Calculated properties

PBEsol gives SrB2PbO6 (R-3, #148) (biaxial ε∥ = -1.5%, (0001) plane) a calculated VBM–CBM gap of 2.18 eV. HSE06 predicts that Ti5WMn4 (P4/mmm) (remark: without LO-TO splitting) has a highest Γ-point phonon frequency of 351 1/cm. HSE06 gives CrMn2Al5 (I4/mmm, #139) a DOS within ~0.2 eV of EF of 0.254 states/eV per atom, a degree of spin polarisation around EF of -29.03 % and a largest on-site spin moment of 3.741 μB. HSE06 predicts that chalcopyrite copper aluminum disulfide (I-42d, #122) has a calculated minimum vertical band gap of 3.185 eV and a median ħω of optical transitions of 7.863 eV. In the lab, it shows a band gap of 3.45 eV.